Calculated properties

| compound | space group | case | theory | remark | E_f [eV per atom] |
|---|---|---|---|---|---|
| ScInAl2Sb4 | P3m1 | 1 + 1 superlattice | SCAN | doubtful: it includes the strain energy of another functional's geometry | -0.17 |
| NdYGa₄Sb₂ | P4/mmm | 1/1 superlattice | SevenNet-l3i5 (machine-learned potential) | - | -0.51 |
| Rb₂CaMgSb₂ | P4̄m2 | - | PET-OMat-S (machine-learned potential) | - | -0.68 |
| PbSnSe₂ | - | 2D slab | r2SCAN+rVV10 | - | -0.33 |